DFT results

Within HSE06 hybrid DFT, a neutral zinc-site vacancy in Zr$_3$IrRhAuZn$_3$ (P3, no. 143) (27-site supercell) is found to have an average DOS within approximately ±0.4 eV of the Fermi level of 0.492 states/eV per atom. Germanium at the platinum position (site 1 of 2) in D0c Pt$_3$Al (4.17% Ge-doped) was studied in HSE06 hybrid DFT (remark: doubtful: the cell's symmetry or starting geometry may have kept it from a lower structure), where its average DOS within approximately ±0.4 eV of the Fermi level equals 0.369 states/eV per atom. A neutral hafnium antisite on the niobium site in Hf$_5$NbN$_6$ (R32, no. 155) (48-site supercell) was studied in HSE06 hybrid DFT, where its average DOS within approximately ±0.4 eV of the Fermi level equals 0.222 states/eV per atom. Zr$_6$BiSb (Pm$\bar{3}$, no. 200) was studied in r2SCAN meta-GGA, where its average DOS within approximately ±0.4 eV of the Fermi level equals 1.243 states/eV per atom. Antimony at the tin position (8-fold site) in BaPtSn$_3$ (I4mm, no. 107) (substitution level 1/15) was studied in r2SCAN meta-GGA, where its average DOS within approximately ±0.4 eV of the Fermi level equals 0.326 states/eV per atom. Germanium at the aluminum position in Hf$_2$RhAl$_3$ (R$\bar{3}$m, no. 166) (16.7% Ge-doped) was studied in HSE06 hybrid DFT, where its average DOS within approximately ±0.4 eV of the Fermi level equals 0.497 states/eV per atom. ordered SnS$_{0.5}$Se$_{0.5}$Te (C2/m, no. 12) was studied in r2SCAN meta-GGA, where its average DOS within approximately ±0.4 eV of the Fermi level equals 0.225 states/eV per atom. Within HSE06 hybrid DFT, germanium at the platinum position in Pt$_2$Sn$_3$ (P6$_3$/mmc, no. 194) (25% Ge-doped) is found to have an average DOS within approximately ±0.4 eV of the Fermi level of 0.343 states/eV per atom. Rhodium at the zirconium position in AlB2-type ZrB$_2$ (substitution level 1/8) was studied in LDA (VWN), where its average DOS within approximately ±0.4 eV of the Fermi level equals 0.233 states/eV per atom. Within OFR2, tantalum at the niobium position in Hf$_2$NbS$_3$Te$_3$ (P3m1, no. 156) (substitution level 1/4) is found to have an average DOS within approximately ±0.4 eV of the Fermi level of 0.418 states/eV per atom. NiPdGe (P$\bar{6}$2m, no. 189) was studied in r2SCAN meta-GGA, where its average DOS within approximately ±0.4 eV of the Fermi level equals 0.410 states/eV per atom and its Pd$_2$Ge–Ni$_2$Ge mixing energy (P$\bar{6}$2m endmembers as reference) equals 109.1 meV/atom. RuRh$_2$Pd (P4/mmm, no. 123) was studied in DFT (PBEsol), where its average DOS within approximately ±0.4 eV of the Fermi level equals 1.117 states/eV per atom. Within rev-vdW-DF2, Zr$_2$ZnN (R$\bar{3}$m, no. 166) is found to have an average DOS within approximately ±0.4 eV of the Fermi level of 0.502 states/eV per atom. Within r2SCAN meta-GGA, Ti$_2$RhPdGa$_2$ (P$\bar{6}$m2, no. 187) is found to have an average DOS within approximately ±0.4 eV of the Fermi level of 0.558 states/eV per atom. A neutral native phosphorus interstitial in Y$_4$P$_3$Se (I4/mmm, no. 139) (32-site supercell) was studied in HISS, where its average DOS within approximately ±0.4 eV of the Fermi level equals 0.201 states/eV per atom. Within r2SCAN+D3(BJ), a neutral silicon antisite on the copper site (site 3 of 5) in Cu$_5$Si (Cm, no. 8) (36-site supercell) is found to have an average DOS within approximately ±0.4 eV of the Fermi level of 0.272 states/eV per atom. Within vdW-DF-C09, a neutral titanium-site vacancy in TiMoN (P4/nmm, no. 129) (24-site supercell) is found to have an average DOS within approximately ±0.4 eV of the Fermi level of 0.531 states/eV per atom. Cobalt at the palladium position (4-fold site) in Y$_2$Pd$_3$RhGe$_4$ (C222, no. 21) (substitution level 1/9) was studied in HSE06 hybrid DFT, where its average DOS within approximately ±0.4 eV of the Fermi level equals 0.370 states/eV per atom. Within r2SCAN+D3(BJ)-ATM+SOC, Ca3Ag2Al7 (R-3m) is found to have an average DOS within approximately ±0.4 eV of the Fermi level of 0.360 states/eV per atom. Within DFT-LDA, NbCrTe$_5$ (P2$_1$/m, no. 11) is found to have an average DOS within approximately ±0.4 eV of the Fermi level of 0.397 states/eV per atom, a degree of spin polarisation around E$_F$ of 25.79 % and a maximum atom-resolved spin moment of 2.813 μB. Within r2SCAN meta-GGA, Pd$_8$AgZn$_2$ (C2/m, no. 12) is found to have an average DOS within approximately ±0.4 eV of the Fermi level of 0.733 states/eV per atom. Within HSE06 hybrid DFT, a neutral Ag vacancy in a sheet of Ag2MoBr6 (36-atom cell) is found to have an average DOS within approximately ±0.4 eV of the Fermi level of 0.382 states/eV per atom, a degree of spin polarisation around E$_F$ of 44.80 %, a total spin moment m$_s$ of the cell of 7 μB and a maximum atom-resolved spin moment of 1.831 μB. ordered W$_{0.25}$Mo$_{0.75}$P$_{1.5}$As$_{0.5}$ (Cm, no. 8) was studied in r2SCAN-L, where its average DOS within approximately ±0.4 eV of the Fermi level equals 0.199 states/eV per atom. Within optPBE-vdW, MgNbGa$_2$ (P4/mmm, no. 123) is found to have an average DOS within approximately ±0.4 eV of the Fermi level of 0.554 states/eV per atom. Within r2SCAN meta-GGA, tungsten at the scandium position in NiAs-type ScTe (5.56% W-doped) is found to have an average DOS within approximately ±0.4 eV of the Fermi level of 0.759 states/eV per atom. A neutral tantalum-site vacancy in Ti$_3$TaC$_2$N$_2$ (R$\bar{3}$m, no. 166) (32-site supercell) was studied in mBEEF, where its average DOS within approximately ±0.4 eV of the Fermi level equals 0.305 states/eV per atom. Within r2SCAN+D3(BJ)-ATM, fluorine at the nitrogen position in Ti$_4$N (Cmmm, no. 65) (substitution level 1/6) is found to have an average DOS within approximately ±0.4 eV of the Fermi level of 0.714 states/eV per atom. Within r2SCAN meta-GGA, silicon at the germanium position in ZrCuGeAs (P4/nmm, no. 129) (12.5% Si-doped) is found to have an average DOS within approximately ±0.4 eV of the Fermi level of 0.160 states/eV per atom. Within r2SCAN+D3(BJ), vanadium at the titanium position in Ti$_2$NbZn$_3$ (P4/mmm, no. 123) (substitution level 1/8) is found to have an average DOS within approximately ±0.4 eV of the Fermi level of 0.530 states/eV per atom, a degree of spin polarisation around E$_F$ of -0.63 %, a total spin moment m$_s$ of the cell of 3.046 μB and a maximum atom-resolved spin moment of 2.113 μB. Ru$_4$Al$_3$B$_2$ (P4/mmm, no. 123) was studied in rev-vdW-DF2, where its average DOS within approximately ±0.4 eV of the Fermi level equals 0.281 states/eV per atom. Silicon at the germanium position in Mn$_2$Ge (P6$_3$/mmc, no. 194) (substitution level 1/12) was studied in HSE12s, where its average DOS within approximately ±0.4 eV of the Fermi level equals 0.378 states/eV per atom, its degree of spin polarisation around E$_F$ equals -45.63 %, its total spin moment m$_s$ of the cell equals 83.11 μB and its maximum atom-resolved spin moment equals 3.722 μB. A neutral manganese antisite on the indium site in MnRh$_2$In (P4/mmm, no. 123) (32-atom supercell at -1% (001) epitaxial strain) was studied in SOGGA11, where its average DOS within approximately ±0.4 eV of the Fermi level equals 0.681 states/eV per atom, its degree of spin polarisation around E$_F$ equals 63.90 %, its total spin moment m$_s$ of the cell equals 37.46 μB and its maximum atom-resolved spin moment equals 3.681 μB.